When oxygen vacancy near the a-Y₂O₃/a-SiO₂ interface (4.3 Å from interface 1 in a-Y₂O₃, coordinated by 3 Y) is calculated with DFT (r2SCAN) (remark: one site in one model; a lower structure may be missing; the same calculation in HSE06 missed its lab check), the (+2/+1) charge transition level above the VBM of amorphous Y₂O₃ is 2.98 eV.